Calculated properties

crystal & space group & case & method & volume per atom [Å^3/atom] \\
\hline
MgZr$_3$N & Pmmm & -1.2% isotropic strain within the (100) plane & r²SCAN & 18.8 \\